[r²SCAN+SOC] GeHfTa in I4/mmm, Zr_Hf, doped with 10% zirconium: DOS near E_F (about ±0.4 eV) = 0.433 states/eV per atom
[GGA-PBEsol] CGe5Si2 in Cmm2, Cu_i[0], simulation box of 32 atoms: DOS near E_F (about ±0.4 eV) = 0.262 states/eV per atom
[r²SCAN+rVV10] Cl6InLi2Rb(11-20) in R-3, 12.7 Å slab: VBM depth below vacuum = 7.61 eV
[optPBE-vdW] Cl17Cs6Ir3Na3O in P1: computed gap between the highest occupied and lowest unoccupied levels = 0.228 eV
[PBEsol+D3] Cl8K3Pb2 in P-1: DOS near E_F (about ±0.4 eV) = 0.324 states/eV per atom
[v2-sregTM] Co3Ga4(0001) in R-3m, 6.4 Å slab: vacuum work function = 4.61 eV
[HSE06 hybrid DFT] Ir8Co in I4/mmm, (100) surface, 8.0 Å film: computed electronic band gap = 0.00 eV
[r²SCAN+SOC] Ba2CuGeSi2 in Fmmm, Cu_Si[0], simulation box of 24 atoms: DOS near E_F (about ±0.4 eV) = 0.428 states/eV per atom